First-principles data

We ran PBEsol on MgZnPb2As4 (I-4) (+2.4% uniaxial strain along [100]) (remark: without LO-TO splitting) and found that its top zone-centre optical mode is 293 cm^-1.